Computed values

## three-layer Aurivillius La2Bi2Ti3O12, holes
HSE06 + SOC results
S at carrier concentration 1e+18 cm⁻³ and T = 900 K: 827 uV/K
S at carrier concentration 1e+19 cm⁻³ and T = 900 K: 629 uV/K
S at carrier concentration 1e+20 cm⁻³ and T = 900 K: 431 uV/K
S at carrier concentration 1e+21 cm⁻³ and T = 900 K: 238 uV/K

## monoclinic zirconium pentatelluride (ZrTe5) (Cm, monoclinic)
r²SCAN and r²SCAN+rVV10 results
remark: signs depend on the cell's orientation
42 component of the linear electro-optic tensor r: 17.2 pm/V
11 component of the linear electro-optic tensor r: -7.63 pm/V
51 component of the linear electro-optic tensor r: -6.69 pm/V
62 component of the linear electro-optic tensor r: -5.68 pm/V
21 component of the linear electro-optic tensor r: -4.94 pm/V
53 component of the linear electro-optic tensor r: -2.23 pm/V

## hexagonal SrZnSn (P63/mmc, hexagonal)
r²SCAN results
pressure coefficient of the highest-frequency mode: 5.8 cm-1/GPa
Grueneisen coefficient of the highest-lying vibrational mode: 1.21
γ_min for phonon modes with ω ≥ 50 cm-1: -1.6
bulk modulus B: 41 GPa

## Ag2WS4 (P-42m)
r²SCAN results
NLO coefficient d_powder: 3.96 pm/V
maximum second-order NLO coefficient d for co-polarized fundamental and SH waves: 5.41 pm/V
Miller δ: 0.063 pm/V

## BaSr2S3 (P-3m1)
r²SCAN+rVV10 and r²SCAN results
strongest infrared line wavenumber: 175 cm⁻¹
highest infrared intensity among the vibrational modes: 1114 km/mol
total intensity of the IR-active modes: 2137 km/mol
maximum polar LO phonon wavenumber: 281 cm⁻¹

## (NH4)2S2O8 (P21/c)
r²SCAN+rVV10 results
phonon free energy at 50 K: 190 meV/atom
phonon free energy at 100 K: 189 meV/atom
phonon free energy at 200 K: 181 meV/atom
phonon free energy at 298 K: 169 meV/atom
phonon free energy at 600 K: 108 meV/atom
phonon free energy at 1000 K: -14 meV/atom

## BiSc3S6 (P21/m), at 600 K
r²SCAN results
median mean free path of heat-carrying phonons: 2.2 nm
median v_g (heat carriers): 1.8 km s⁻¹
thermal-conductivity-weighted median phonon lifetime: 1.1 ps

## Bi3AsS6 (P21/m)
r²SCAN + SOC results
remark: The undoped crystal's own electrons and holes change the coefficient by 10 μV/K or more up to 10¹⁸ per cm³ at 600 K and up to 10²⁰ at 900 K, and the second set's often at heavier doping and lower temperature too. Those values, of which some even have their sign reversed, hang on the gap, and on giving electrons and holes the same relaxation time. r2SCAN usually makes a gap too narrow. HSE06 gives these bands a gap of 0.95 eV
intrinsic Seebeck coefficient at 600 K with DOS scattering: -515 uV/K
intrinsic Seebeck coefficient at 900 K with DOS scattering: -353 uV/K